Simulation summary

## tetragonal RbMgH2F [P4/mmm], neutral Mg vacancy defect, 40-atom cell
AM05 results
remark: doubtful: the moment doesn't fit the electron count, so bands are partly filled on this k-mesh
calculated max. energy gap near EF: 3.066 eV
calculated HOMO-LUMO energy gap ΔEHL: 0.000 eV

## orthorhombic HHgOF [P2_12_12_1], Hg-site Zn, 1 in 8
r2SCAN0 results
calculated max. energy gap near EF: 3.830 eV
calculated HOMO-LUMO energy gap ΔEHL: 3.830 eV

## monoclinic ordered Ga0.4Al0.6As [C2], neutral Al vacancy defect (site 1 of 2), 40-atom cell
DFT (PBEsol) results
remark: doubtful: the moment doesn't fit the electron count, so bands are partly filled on this k-mesh
calculated max. energy gap near EF: 1.109 eV
calculated HOMO-LUMO energy gap ΔEHL: 0.000 eV

## rhombohedral RbPt2Se3 [R-3m]
DD-r2SCANH results
calculated max. energy gap near EF: 1.800 eV
calculated HOMO-LUMO energy gap ΔEHL: 1.800 eV

## orthorhombic ordered W0.5Mo0.5STe [Pmm2], Mo-site Fe (10-fold site), 1 in 4
r2SCAN+rVV10 results
calculated max. energy gap near EF: 0.548 eV
calculated HOMO-LUMO energy gap ΔEHL: 0.548 eV

## cubic K3CrH6 [Fm-3m], neutral Cr self-interstitial, 40-atom cell
hybrid DFT (HSE06) results
remark: doubtful
calculated max. energy gap near EF: 0.890 eV

## tetragonal HgAl2Po4 [I-4], Po-site Te, 1 in 20
hybrid DFT (HSE06) results
calculated max. energy gap near EF: 0.961 eV
calculated HOMO-LUMO energy gap ΔEHL: 0.961 eV

## ordered Hf0.6Zr0.2Ti0.2Se2, Se-site S (site 2 of 10) in a sheet, 1 in 20
DFT (r2SCAN) results
calculated max. energy gap near EF: 0.542 eV
calculated HOMO-LUMO energy gap ΔEHL: 0.542 eV

## tetragonal SrNbNO2 [P4mm], Sr-site Y, 1 in 8
hybrid DFT (HSE06) results
calculated max. energy gap near EF: 2.873 eV
calculated HOMO-LUMO energy gap ΔEHL: 0.000 eV
expt.: undoped SrNbNO2 (perovskite): optical gap 1.8 eV (powder, approximate value)

## Y3Sc4InN8 [P-4m2], P substituting for N (site 2 of 4), 1 in 16
hybrid DFT (HSE06) results
calculated max. energy gap near EF: 0.828 eV
calculated HOMO-LUMO energy gap ΔEHL: 0.828 eV

## orthorhombic CaZnO2 [Pnma], Ca-site Ag, 1 in 8
B1WC results
calculated max. energy gap near EF: 1.650 eV
calculated HOMO-LUMO energy gap ΔEHL: 1.207 eV
total magnetization of the cell: 1 μ_B
maximum local spin moment: 0.363 μ_B

## monoclinic PtS2O8 [C2/m], Pt-site Sb, 1 in 4
HSE06+D3(BJ) results
remark: doubtful
calculated max. energy gap near EF: 1.360 eV